Calculated properties

Within DFT-HSE06, a Fe-for-Zn substitution (Fe_{Zn}) in Mg1 Se2 Zn1 (No. 115) (atomically ordered alloy) (remark: this method missed its lab check on levels) is found to have a PL FWHM (300 K, electron capture, initial charge +1) of 0.32 eV.